Q: What does r2SCAN-D4/SMD//B3LYP-D4 with 12 explicit outer waters give for the aqueous equilibrium [Ru(H2O)6]³⁺ + HO2⁻ ⇌ [Ru(HO2)(H2O)5]²⁺ + H2O (ligand, in any protonation state: peroxide) (remark: the same calculation in ωB97M-V/SMD missed its lab check; the method's mean absolute error on like measurements is 1.9 log units)?
A: The log10 K_assoc at T = 25 °C is 15.6.

Q: What does ωB97M-V/SMD//B3LYP-D4 with no outer waters give for the ligand exchange [Sn(H₂O)₅]²⁺ + HPO₄²⁻ ⇄ [Sn(HPO₄)(H₂O)₃]⁰ + 2 H₂O in aqueous medium (ligand, in any protonation state: phosphate) (remark: this method missed its lab check; the method's mean absolute error on like measurements is 8.1 log units)?
A: The log10 K_assoc at T = 25 °C is 20.6 and the standard Gibbs free energy of reaction at 25 °C is -117.8 kJ/mol.

Task: estimate the ωB97M-V/C-PCM//B3LYP-D4 with no outer waters result for the aqueous equilibrium [Au(H2O)4]³⁺ + C3H4N2 ⇌ [Au(C3H4N2)(H2O)3]³⁺ + H2O (ligand, in any protonation state: imidazole) (remark: the same calculation in ωB97M-V/SMD missed its lab check).
Answer: log10 K_assoc at T = 25 °C 28.3

Q: What does ωB97M-V/SMD//B3LYP-D4 with 12 explicit outer waters plus a DLPNO-CCSD(T) correction found without them give for the reaction [Co(H₂O)₆]³⁺ + C₂H₄NO₂⁻ ⇌ [Co(C₂H₄NO₂)(H₂O)₄]²⁺ + 2 H₂O in aqueous solution (ligand, in any protonation state: glycinate) (remark: the same calculation in ωB97M-V/SMD missed its lab check; the method's mean absolute error on like measurements is 2.3 log units)?
A: The log10 K_assoc at T = 25 °C is 23.8.

Q: What does ωB97M-V/SMD//B3LYP-D4 with 12 explicit outer waters give for the aqueous equilibrium [Cu(H2O)6]²⁺ + C4H13N3 ⇌ [Cu(C4H13N3)(H2O)2]²⁺ + 4 H2O (ligand, in any protonation state: diethylenetriamine) (remark: this method missed its lab check; the method's mean absolute error on like measurements is 1.8 log units)?
A: The log10 K_assoc at T = 25 °C is 20.4 and the standard Gibbs free energy of reaction at 25 °C is -116.3 kJ/mol.

Q: What does ωB97M-V/SMD//B3LYP-D4 with no outer waters give for the reaction [La(H₂O)₉]³⁺ + C₂H₄NO₂⁻ ⇌ [La(C₂H₄NO₂)(H₂O)₈]²⁺ + H₂O in aqueous solution (ligand, in any protonation state: glycinate) (remark: this method missed its lab check; the method's mean absolute error on like measurements is 8.1 log units)?
A: The log10 K_assoc at T = 25 °C is 5.2 and the standard Gibbs free energy of reaction at 25 °C is -29.7 kJ/mol.

Q: What does r2SCAN-D4/SMD//B3LYP-D4 with 12 explicit outer waters give for the complexation equilibrium [Zn(H₂O)₆]²⁺ + CH₂N₅⁻ ⇌ [Zn(CH₂N₅)(H₂O)₅]⁺ + H₂O in water (ligand, in any protonation state: 5-aminotetrazolate) (remark: the same calculation in ωB97M-V/SMD missed its lab check; the method's mean absolute error on like measurements is 1.9 log units)?
A: The log10 K_assoc at T = 25 °C is 1.4.

Q: What does r2SCAN-D4/SMD//B3LYP-D4 with 12 explicit outer waters give for aqueous complex formation ([Pb(H₂O)₆]^2+ + C₂H₃O₂^- = [Pb(C₂H₃O₂)(H₂O)₃]^+ + 3 H₂O) (ligand, in any protonation state: acetate) (remark: the same calculation in ωB97M-V/SMD missed its lab check; the method's mean absolute error on like measurements is 1.9 log units)?
A: The log10 K_assoc at T = 25 °C is 2.6.